Simulation summary

Fe$_{2}$CoNi (Imm2, #44) by LDA → net magnetic moment 1.66 μB/atom
MnAs (P6$_{3}$/mmc, #194), on the lattice of MnSb by AM05 → net magnetic moment 1.70 μB/atom; vs measured: unstrained MnAs (NiAs type, P63/mmc): saturation moment per atom = 1.7 μB (0 K)
hexagonal perovskite RbNiCl$_{3}$, -2.25% biaxial strain in the (0001) plane by PW91 → net magnetic moment 0.40 μB/atom
Fe$_{2}$Co$_{4}$InSb (R-3m, #166) by PBE → net magnetic moment 1.42 μB/atom
CoFe (P4/mmm, #123), on the lattice of CoPt by PBE → net magnetic moment 2.22 μB/atom; vs measured: unstrained CoFe (Pm-3m): saturation moment per atom = 2.5 μB (0 K)
CrP$_{2}$ (P6/mmm, #191) by RPBE (remark: not the ground state) → net magnetic moment 0.73 μB/atom
theophrastite (H$_{2}$NiO$_{2}$) by HSE06 → net magnetic moment 0.40 μB/atom
SrPbRu$_{2}$O$_{6}$ (Imm2, #44) by WC → net magnetic moment 0.33 μB/atom